Crystal & Symmetry & Case & Theory & Remark & Result \\
\hline
InGaSe2 & - & free-standing 2D crystal, +1.5% in-plane biaxial strain & HSE06 & doubtful & electron affinity 4.43 eV \\
Na6CdI8 & Fm-3m & - & PBEsol & - & formation energy -1.29 eV per atom \\
GeSi5 & P3m1 & at 4 GPa & GFN1-xTB (tight binding) & - & volume 21.4 Å³ per atom \\
B2NP & Cmm2 & - & PBE+D3(BJ) & without LO-TO splitting & highest zone-center phonon 1245 cm⁻¹ \\
GeSe & - & free-standing 2D crystal, +0.75% in-plane biaxial strain & PBE & without LO-TO splitting & highest zone-center phonon 235 cm⁻¹ \\
WS3 & Imma & (010)-plane biaxial strain: -1% & optB88-vdW & - & density of states within about 0.2 eV of the Fermi level 0.521 states/eV per atom \\
CuHgS2 & P-6m2 & - & PBE+D3(BJ) & - & formation energy 0.02 eV per atom \\
Y6InAlN8 & C2/m & - & PET-MAD-S 1.6 (machine-learned potential) & - & formation energy -1.60 eV per atom \\
LaBiAl2O6 & I-42m & +3.6% biaxial strain in the (001) plane, other dimensions held & PBEsol & - & calculated smallest direct gap 2.326 eV \\
TaN & P6_3/mmc & (0001)-plane biaxial strain: -4.5%, cell clamped out of plane & optB88-vdW & - & density of states within about 0.2 eV of the Fermi level 0.193 states/eV per atom; mean Fermi velocity 5.885 10⁵ m/s; energy relative to the unstrained cell 122.0 meV/atom; mean in-plane stress, positive in tension -45.00 GPa \\
HfSSe & P2/m & -1% uniaxial strain along [001] & PET-OMat-S+D3(BJ) (machine-learned potential) & - & energy relative to the unstrained cell 0.880 meV/atom; uniaxial stress, positive in tension -1.207 GPa \\
Bi2FeAlO6 & R-3 & (0001)-plane biaxial strain: +2% & SevenNet-l3i5 (machine-learned potential) & - & energy relative to the unstrained cell 8.055 meV/atom; mean in-plane stress, positive in tension 5.298 GPa \\